Computed values

We ran HISS on a F$_{i}$-Cl$_{C}$ pair in 4H-SiC (k configuration on the C sublattice, M(q = +2) = 0 μ_B, M(q = +1) = 1 μ_B) (remark: such values missed their lab check) and found that its vertical photoluminescence energy for electron capture at charge +2 is 0.57 eV, its vertical photoionisation energy for electron release from charge state +1 is 1.81 eV, its vertical photoluminescence energy for hole capture at charge +1 is 1.87 eV and its E$_{abs}$ for hole photoemission to the valence band from q = +2 (vertical) is 3.11 eV.
When a shorted capacitor of polar (Pca21) Hf0.5Zr0.5O2 (001) between V(111) electrodes (8 cation planes thick, ordered alloy, bcc V strained to fit the film, abrupt single-domain model, polarization counted from cubic fluorite, planes counted from the interface that the polarization points away from) is calculated with r2SCAN+rVV10 (remark: not checked against measurements; an electrode reconstructed), the g(E$_F$) for cation layer 1 is 0.17 per eV per cation, the g(E$_F$) for cation layer 2 is 0.015 per eV per cation, the g(E$_F$) for cation layer 3 is 0.0011 per eV per cation, the g(E$_F$) for cation layer 4 is 0.00011 per eV per cation, the g(E$_F$) for cation layer 5 is 0.00015 per eV per cation and the g(E$_F$) for cation layer 6 is 0.0014 per eV per cation.
When the reaction WOF4(g) + SiH(CH3)3(g) → W(s) + SiF4(g) + CO(g) + H2(g) + 2 CH4(g) is calculated with optB88-vdW//rev-vdW-DF2 (remark: this method missed its lab check, putting depositions too far uphill), the electronic energy of reaction is -0.89 eV, the free energy change of the reaction at 200 °C, 1 bar of each gas is -2.76 eV, the free energy change of the reaction at 300 °C, 1 bar of each gas is -3.11 eV and the free energy change of the reaction at 400 °C, 1 bar of each gas is -3.45 eV.
We ran transition-state theory with Eckart tunneling on r2SCAN-D4//ωB97X-D3(BJ) on the gas-phase formation of MoH$_2$(O)$_2$ and AlH$_2$Br from MoH(O)$_2$Br and AlH$_3$ via ligand exchange (remark: not checked against measurements; in ωB97M-V at 300 °C it's limited by collisions, so only an upper bound; overstated, as the saddle lies below the reactants; the pair may be trapped as a complex) and found that its log10 of the high-pressure-limit rate constant (cm³ molecule⁻¹ s⁻¹) at 100 °C is -9.5, its log10 of the high-pressure-limit rate constant (cm³ molecule⁻¹ s⁻¹) at 200 °C is -9.4, its log10 of the high-pressure-limit rate constant (cm³ molecule⁻¹ s⁻¹) at 300 °C is -9.4 and its log10 of the high-pressure-limit rate constant (cm³ molecule⁻¹ s⁻¹) at 400 °C is -9.4.